DFT results

- TiMoSi2 (Pmn21): SevenNet-0 (machine-learned potential) energy of formation -0.66 eV per atom
- tetragonal Al$_{3}$Cu$_{2}$Mg (P4/mmm): TM (remark: doubtful: it includes the strain energy of another functional's geometry) energy of formation -0.10 eV per atom
- rhombohedral S$_{5}$SeZr$_{3}$ (R3): rVV10 energy of formation -1.64 eV per atom
- rhombohedral Cd$_{2}$S$_{3}$SeZn$_{2}$ (R3m): PET-OMAD-S (machine-learned potential) energy of formation -0.67 eV per atom
- trigonal BeS$_{3}$Zn$_{2}$ (P3m1): PBEsol energy of formation -0.88 eV per atom
- tetragonal MoPt (P4/nmm): PBEsol energy of formation -0.23 eV per atom
- LaCuSn (P63mc): PET-MAD-S 1.6 (machine-learned potential) (remark: doubtful: it relaxed to a cell whose proportions differ from the given one's by over 8%) energy of formation -0.67 eV per atom
- MgAg2Se4 (I41/a): r2SCAN energy of formation -0.33 eV per atom
- tetragonal Cl$_{2}$CrO$_{2}$Sr$_{2}$ (I4/mmm): optB86b-vdW (remark: not the ground state; doubtful: it includes the strain energy of another functional's geometry) energy of formation -2.52 eV per atom
- tetragonal Bi$_{3}$GaZr$_{2}$ (P$\bar{4}$m2): MS1 (remark: doubtful: it includes the strain energy of another functional's geometry) energy of formation -0.40 eV per atom
- tetragonal NaSe$_{2}$Ti (I$\bar{4}$m2): RPA@PBEsol (remark: doubtful: it includes the strain energy of another functional's geometry) energy of formation -1.07 eV per atom
- orthorhombic CaGaIrLa (Amm2): BLYP energy of formation -0.74 eV per atom
- triclinic H$_{4}$In$_{3}$O$_{4}$Tl (P1): rVV10 energy of formation -0.68 eV per atom
- orthorhombic AsP$_{3}$Ra$_{2}$Zn$_{4}$ (Amm2): PBEsol energy of formation -0.63 eV per atom
- orthorhombic BiCsNa$_{2}$ (Pmmn): HSE06 energy of formation -0.45 eV per atom
- K2AgSb (Cmcm): MACE-MPA-0 (machine-learned potential) energy of formation -0.42 eV per atom